Calculated properties

When the (11-20) surface of In3Ga2As2Sb3 [R3m] (8.8 Å film) is calculated with PBEsol, the surface energy per unit area is 0.47 J/m^2.

We ran r2SCAN on Pt<sub>2</sub>Ni<sub>5</sub>Ga<sub>2</sub>(100) surface [C2/m, #12] (10.5 Å thick layer) and found that its surface energy per unit area is 2.18 J/m^2.

When Cr<sub>4</sub>AlTe<sub>8</sub>(001) surface [F-43m, #216] (11.1 Å thick layer) is calculated with PBEsol, the surface energy per unit area is 0.28 J/m^2.

We ran HSE06 on CaNiAsN(100) surface [P4/nmm, #129] (3.7 Å thick layer) (remark: doubtful: it includes the strain energy of another functional's geometry) and found that its surface energy per unit area is 0.97 J/m^2.

We ran r2SCAN on the (11-20) surface of Mg4Pt2InAl [P-6m2] (4.5 Å film) and found that its surface energy per unit area is 1.02 J/m^2.

We ran WC on the (010) surface of BaMgO2 [Pnma] (8.7 Å film) (remark: doubtful: it includes the strain energy of another functional's geometry) and found that its surface energy per unit area is 1.36 J/m^2.

We ran PBEsol on Sc<sub>2</sub>TiMnSi<sub>2</sub>(001) surface [P-4m2, #115] (14.1 Å thick layer) and found that its surface energy per unit area is 1.21 J/m^2.

We ran r2SCAN on HgAsP(11-20) surface [P3m1, #156] (5.2 Å thick layer) (remark: doubtful: it includes the strain energy of another functional's geometry) and found that its surface energy per unit area is 0.43 J/m^2.